Computed values

When acetic acid adsorbed on bare tetragonal W2N(001), of the β-Mo2N type (adsorbed as the whole molecule, 0.68 per square nanometre) is calculated with r²SCAN+rVV10 (remark: the surface is metastable, as it has a lower form; at best metastable, as a reacted form is lower in r2SCAN+rVV10), the surface deformation energy is 0.28 eV, the ΔE$_{def}$ of the adsorbate is 3.87 eV, the ΔE$_{int}$ of the deformed adsorbate and slab is -6.75 eV and the nonlocal vdW term of the adsorption energy is -0.42 eV.
We ran r²SCAN+rVV10 on O$_{2}$ on GaN(10$\bar{1}$0) with full OH coverage of the top Ga atoms and full H coverage of the top N atoms (one per atom) (adsorbed as the whole molecule, 1.01 per square nanometre) and found that its surface deformation energy is 0.00 eV, its ΔE$_{def}$ of the adsorbate is 0.00 eV, its ΔE$_{int}$ of the deformed adsorbate and slab is -0.18 eV, its nonlocal vdW term of the adsorption energy is -0.11 eV, its ΔE$_{ZPE}$ on adsorption is 0.02 eV and its ω$_{max}$ of the adsorbate (harmonic) is 1620 cm⁻¹.
We ran r²SCAN+rVV10 on ruthenocene on a clean tantalum (110) surface (adsorbed as the whole molecule, 0.81 per square nanometre) (remark: partly dissociated, with a bond stretched by over 18%) and found that its surface deformation energy is 0.43 eV.
We ran r²SCAN+rVV10 on H$_{2}$ adsorbate on a clean In$_{0.5}$Ga$_{0.5}$As(110) substrate (adsorbed as the whole molecule, 0.69 per square nanometre) (remark: the alloy is an ordered stand-in) and found that its surface deformation energy is 0.00 eV, its ΔE$_{def}$ of the adsorbate is 0.00 eV, its ΔE$_{int}$ of the deformed adsorbate and slab is -0.09 eV, its nonlocal vdW term of the adsorption energy is -0.04 eV, its ΔE$_{ZPE}$ on adsorption is 0.05 eV and its ω$_{max}$ of the adsorbate (harmonic) is 4318 cm⁻¹.
When Si2Cl6 adsorbed on bare monoclinic HfO2(001) (coverage 0.95 per nm², intact) is calculated with r²SCAN+rVV10 (remark: the surface is metastable, as it has a lower form; at best metastable, as a reacted form is lower in r2SCAN+rVV10), the surface deformation energy is 2.79 eV, the ΔE$_{def}$ of the adsorbate is 3.83 eV, the ΔE$_{int}$ of the deformed adsorbate and slab is -9.64 eV and the nonlocal vdW term of the adsorption energy is -0.91 eV.
We ran r²SCAN+rVV10 on amorphous Si$_{3}$N$_{4}$ with 4.3 F and 4.3 NH per nm², with adsorbed BCl$_{3}$ (adsorbed as the whole molecule, 0.86 per square nanometre) (remark: one small patch, and a learned potential made the glass; the surface is metastable, as it has a lower form) and found that its surface deformation energy is 0.60 eV, its ΔE$_{def}$ of the adsorbate is 1.30 eV, its ΔE$_{int}$ of the deformed adsorbate and slab is -2.93 eV, its nonlocal vdW term of the adsorption energy is -0.35 eV, its ΔE$_{ZPE}$ on adsorption is 0.03 eV and its ω$_{max}$ of the adsorbate (harmonic) is 894 cm⁻¹.
We ran r²SCAN+rVV10 on HNMe2 adsorbed on GaAs(100)-(2×2), ending in As dimers with one H each (coverage 0.78 per nm², intact) and found that its surface deformation energy is 0.07 eV, its ΔE$_{def}$ of the adsorbate is 0.01 eV, its ΔE$_{int}$ of the deformed adsorbate and slab is -0.62 eV and its nonlocal vdW term of the adsorption energy is -0.32 eV.
When Me3SiNMe2 on the clean TiC(100) surface (adsorbed as the whole molecule, 0.82 per square nanometre) is calculated with r²SCAN+rVV10, the surface deformation energy is 0.10 eV, the ΔE$_{def}$ of the adsorbate is 0.31 eV, the ΔE$_{int}$ of the deformed adsorbate and slab is -1.50 eV and the nonlocal vdW term of the adsorption energy is -0.63 eV.
We ran r²SCAN+rVV10 on (benzene)(1,3-cyclohexadiene)ruthenium adsorbed on bare RuAl(110) (coverage 1.00 per nm², intact) (remark: partly dissociated, with a bond stretched by over 18%; at best metastable, as a reacted form is lower in r2SCAN+rVV10) and found that its surface deformation energy is 0.83 eV, its ΔE$_{def}$ of the adsorbate is 6.50 eV and its ΔE$_{int}$ of the deformed adsorbate and slab is -10.53 eV.
When AlMe2(OiPr) adsorbed on hydroxylated wurtzite ZnO(0001), with 5.6 bridging OH per nm² (adsorbed as the whole molecule, 0.92 per square nanometre) is calculated with r²SCAN+rVV10 (remark: the slab has an unscreened polarization field; a bond of the surface opens), the surface deformation energy is 1.50 eV, the ΔE$_{def}$ of the adsorbate is 1.55 eV, the ΔE$_{int}$ of the deformed adsorbate and slab is -6.12 eV and the nonlocal vdW term of the adsorption energy is -0.62 eV.
We ran r²SCAN+rVV10 on SiF4 adsorbed on hydroxylated β-Ga2O3(010), with 5.8 terminal OH and 5.8 bridging OH per nm² (coverage 0.73 per nm², intact) (remark: a bond of the surface opens) and found that its surface deformation energy is 2.72 eV, its ΔE$_{def}$ of the adsorbate is 4.71 eV, its ΔE$_{int}$ of the deformed adsorbate and slab is -9.60 eV, its nonlocal vdW term of the adsorption energy is -0.43 eV, its ΔE$_{ZPE}$ on adsorption is 0.03 eV and its ω$_{max}$ of the adsorbate (harmonic) is 785 cm⁻¹.